orthorhombic Pd$_{2}$InBi [Pbcm, No. 57] by r²SCAN => density of states at the Fermi level 0.39 per eV per atom
cubic RhAu$_{7}$ [Fm$\bar{3}$m, No. 225] by r²SCAN => d$_{NN}$(Au–Au) 2.89 Å, Rh–Au nearest-neighbor distance 2.89 Å
BaCu2Ge [Pmmn] by r²SCAN => formation enthalpy -0.30 eV atom⁻¹
orthorhombic Ca$_{2}$GaGe [Amm2, No. 38] by r²SCAN => width of the hyperbolic frequency range 0.48 eV, avg. Im ε$_{inter}$ for λ from 800 to 2500 nm 7.0